We ran RPBE//rev-vdW-DF2 on the reaction HfH(NH2)CpCl2* → Hf(NH2)CpCl2* + H* on Hf/N-terminated HfN(100) (remark: this method puts whole depositions too far uphill) and found that its reaction energy E_rxn, non-interacting separate adsorbates is 0.50 eV.
We ran r2SCAN+rVV10 on a C atom (bonded to H and 2 C, and to 3 Co of the surface; one of 2 alike) of intact adsorbed Mo(C6H6)2 on bare Co(0001) surface (coverage 1.19 per nm²) (remark: partly dissociated, with a bond stretched by over 18%) and found that its bond length d(C-H) is 1.10 angstrom, its smallest bond length d(C–C) is 1.45 angstrom, its maximum C–C bond length is 1.46 angstrom, its d_min(C_ads–Co_surf) is 2.28 angstrom, its d_max(C–Co_surf) is 2.32 angstrom and its height above the topmost non-hydrogen atom of the adsorbate-free surface is 1.9 angstrom.
We ran r2SCAN on a B–In defect pair (B_{Ga}–In_{Ga}) in α-GaN (charge 0, C1 symmetry, local vibrational mode: the 3rd highest of 7 found about its light atoms) (remark: the defect has a further local mode, which wasn't calculated; may lie within the host's longitudinal optical band) and found that its vibrational frequency in the harmonic approximation is 760 cm-1 and its harmonic LVM frequency for ¹⁰B instead of ¹¹B at the defect B site is 771 cm-1.
We ran G0W0@ωB97X-D3(BJ)//ωB97X-D3(BJ) on gaseous AlMe2(NH3) (name: amminedimethylaluminium) (remark: not checked against measurements) and found that its binding energy of occupied level 1, counted from the highest, with levels of like energy grouped is 6.1 eV, its binding energy of occupied level 2, counted from the highest, with levels of like energy grouped is 9.2 eV, its binding energy of occupied level 3, counted from the highest, with levels of like energy grouped is 9.5 eV, its binding energy of occupied level 4, counted from the highest, with levels of like energy grouped is 10.8 eV, its binding energy of occupied level 5, counted from the highest, with levels of like energy grouped is 11.2 eV and its binding energy of occupied level 6, counted from the highest, with levels of like energy grouped is 13.0 eV.
When the elementary step CH3CH2CH* + * → CH3CH2C* + H* on Rh(100) is calculated with rev-vdW-DF2 (remark: this method missed its lab check), the activation energy from the adsorbed reactant is 0.06 eV.
When SiH2Cl2* → SiHCl2* + H* on the Ni-terminated (100) surface of δ-Ni2Si (b < a < c setting) with 2.9 CH2CHCH2/nm² preadsorbed (1.05 nm² cell) is calculated with optB88-vdW//rev-vdW-DF2 (remark: not checked against measurements; the layer rearranges into a higher form than its reference, and a lower one may exist), the reaction energy E_rxn, non-interacting separate adsorbates is -0.15 eV.
When an Y–vacancy defect pair (Y_{La}–V_{O}) in A-La2O3 (in its lowest form at each charge) is calculated with DD-r2SCAN (remark: not checked against measurements), the relaxation volume in charge state 0 is 0.1 Å^3, the biaxial strain coefficient of the formation energy, (001) plane, tensile strain positive, charge state q = 0 is 27 meV/%, the strain sensitivity of the defect formation energy under [100] uniaxial tensile stress, signed minimum over orientations (q = 0) is 4 meV/% and the strain derivative of the defect formation energy for uniaxial stress along [100] (tensile strain positive), charge state 0, maximum over defect orientations is 7 meV/%.
We ran r2SCAN+rVV10 on the reaction Se (adatom) + Si (top layer) → Se (top layer) + Si (adatom) (an adatom's exchange into the top layer) on clean Si0.75Ge0.25(001)-(2×1) strained to Si (−1.0%) (2.36 nm² cell) (remark: not checked against measurements; a bare dimer is flat rather than buckled in some state; one random arrangement of the alloy) and found that its activation barrier is 1.68 eV and its backward reaction barrier is 1.28 eV.